Compound & Space group & Functional & Result \\
\hline
orthorhombic TiFeCoZn & Pmmm & r²SCAN & titanium electric field gradient (V_zz) -0.64 ×10²¹ V/m²; EFG asymmetry parameter η at the Ti site 0.10; Ti quadrupolar coupling constant C_Q (absolute value) 3.79 MHz; highest-frequency Ti NQR line 0.812 MHz; iron electric field gradient (V_zz) 4.43 ×10²¹ V/m²; EFG asymmetry parameter η at the Fe site 0.23 \\
hexagonal Nb4GaGeC2 & P-6m2 & r²SCAN & gallium electric field gradient (V_zz) -13.4 ×10²¹ V/m²; EFG asymmetry parameter η at the Ga site 0.00; Ga quadrupolar coupling constant C_Q (absolute value) 55.3 MHz; highest-frequency Ga NQR line 27.6 MHz; germanium electric field gradient (V_zz) -14.4 ×10²¹ V/m²; EFG asymmetry parameter η at the Ge site 0.00 \\
monoclinic Rb(NH3)2I & C2/c & r2SCAN+rVV10 & rubidium electric field gradient (V_zz) -2.25 ×10²¹ V/m²; EFG asymmetry parameter η at the Rb site 0.58; Rb quadrupolar coupling constant C_Q (absolute value) 7.28 MHz; highest-frequency Rb NQR line 3.84 MHz; nitrogen electric field gradient (V_zz) -7.74 ×10²¹ V/m²; EFG asymmetry parameter η at the N site 0.03 \\
monoclinic BaAu2GeTe2Se2 & C2 & r2SCAN+rVV10 & barium electric field gradient (V_zz) -4.60 ×10²¹ V/m²; EFG asymmetry parameter η at the Ba site 0.79; Ba quadrupolar coupling constant C_Q (absolute value) 26.3 MHz; highest-frequency Ba NQR line 14.4 MHz; germanium electric field gradient (V_zz) -0.97 ×10²¹ V/m²; EFG asymmetry parameter η at the Ge site 0.93 \\